## Cd5SeS4 in R3m, (01-120) surface, ending in Cd5SeS4 over Cd5SeS4, from the bulk band edges
HSE06 results
ionization potential (IP): 6.28 eV

## tetragonal Pb2AlZr5 (101) surface in I4/mcm, terminated by Zr over Pb
r²SCAN results
mean in-plane tensile surface stress: 1.1 N/m

## orthorhombic Al7Cu5Ca (011) surface in Imm2, terminated by CaCu2 over CuAl
r²SCAN results
E_vac − EF: 3.07 eV

## zinc-blende GaSb in F-43m, interstitial Co, in the growth that favours it most
r2SCAN+rVV10 with HSE06 band edges results
remark: further charges may be stable
defect formation energy of the +1 charge state for EF at the valence band edge: 1.89 eV
defect formation energy of the -1 charge state for EF at the valence band edge: 3.78 eV

## HfSSe in P-3m1, substitutionally disordered alloy
HSE06 results
computed band gap with SOC: 1.43 eV
lowest direct bandgap Eg^dir at the computed k-points: 2.48 eV
computed band gap bowing parameter: 0.19 eV

## tetragonal BiCa2Ba2SbS (112) surface in I4mm, terminated by half a plane of Ca over Ba and Sb, from the bulk band edges
HSE06 results
ionization potential (IP): 2.74 eV

## cubic ordered InSb0.125As0.875 in F-43m, Cu at infinite dilution
r2SCAN+rVV10 results
remark: it replaces In
solution energy at the solubility limit: 1.29 eV
relaxation volume ΔV_rel: -21.0 Å³ per solute atom

## wurtzite GaN in P63mc, B on Ga's site next to interstitial Ga
HSE06 results
remark: B_Ga–Ga_i(+3) has rearranged away from the named sites; shallow levels aren't counted
most positive stable net charge: 3 e